DFT results

B1 scandium monoselenide, Se-site C, 1 out of 16 by HSE => electronic density of states near the Fermi level (within about 0.4 eV) 0.489 states/eV per atom
MgNi2AsO6 [R3], neutral Ni vacancy defect (site 2 of 2), 40 atoms/cell by HSE => electronic density of states near the Fermi level (within about 0.4 eV) 0.000 states/eV per atom, total magnetization of the cell 8 μ_B, largest atomic spin magnetic moment 1.700 μ_B
Au3Ag12In [P4/mmm], neutral Au vacancy defect (site 1 of 2), 32 atoms/cell by GGA-PBEsol => electronic density of states near the Fermi level (within about 0.4 eV) 0.285 states/eV per atom
YRh3P [I4mm] by AM05 => electronic density of states near the Fermi level (within about 0.4 eV) 0.644 states/eV per atom
W [Im-3m] by HLE17 => electronic density of states near the Fermi level (within about 0.4 eV) 0.590 states/eV per atom
TaMoN [P4/nmm] by DFT-LDA => electronic density of states near the Fermi level (within about 0.4 eV) 0.282 states/eV per atom
hexagonal WC [P-6m2], Mg substituting for W, 6.25% Mg by MN12-L => electronic density of states near the Fermi level (within about 0.4 eV) 0.269 states/eV per atom
Zr2Pd9Ge [P4/mmm], Zr-site Nb, 1 out of 4 by AM05 (remark: doubtful: the average over energy may be far from the value at the Fermi level itself, and can even change the other way) => electronic density of states near the Fermi level (within about 0.4 eV) 0.364 states/eV per atom